ordered Mg$_2$RhGe$_{0.5}$Si$_{0.5}$ (P$\bar{6}$m2) was studied in r²SCAN, where its ratio of absorption cross-section to particle volume for a small sphere suspended in water at wavelengths of 400 to 700 nm equals 22 μm²/μm³ and its ratio of absorption cross-section to particle volume for a small sphere suspended in water at wavelengths of 700 to 1350 nm equals 4.2 μm²/μm³.
Within r2SCAN+rVV10 shifted to the HSE06 gap, NdTbH2I4 (P-6m2) is found to have a n$_∞$ of 2.30, an electronic part of the relative permittivity (ε$_{el}$) of 5.31, a refractive index at a wavelength of 589 nm of 2.41, a Δn (long-wavelength limit) of 0.023, a birefringence at 589 nm of 0.036 and a V$_d$ of 16.
Within r²SCAN, Ba$_3$GeO$_5$ (P4/ncc) is found to have a number of 2p electrons per oxygen atom in filled states of 5.3 and a centroid of the occupied O 2p PDOS (E$_{VBM}$ = 0) of -2.29 eV.
ZnMnO$_3$ (C2/m) was studied in r2SCAN+U, where its m$_e$* equals 2.70 m_0.
Within r²SCAN, LaAlSi (I4$_1$md) is found to have a Re(ε) at 633 nm of -1.0 and a dielectric loss factor ε″ at 633 nm wavelength of 15.
Within r2SCAN+rVV10, C6H18N2O6P2 (P21/c) is found to have a formation energy of -0.68 eV/atom.
Within r2SCAN+rVV10, BiPtTe (Pmn2$_1$) is found to have an average atomic basin volume of bismuth from Bader analysis of 26.3 Å³, an average atomic basin volume of platinum from Bader analysis of 23.2 Å³ and an average atomic basin volume of tellurium from Bader analysis of 28.7 Å³.
Sc$_2$Rh$_3$Sn (P$\bar{3}$m1) was studied in r²SCAN, where its magnetic moment equals 0.08 μB per atom.